DFT results

Compound  Space group  Functional  Electron band mass [m₀]
HfGeO4  P-421m  HLE17  0.52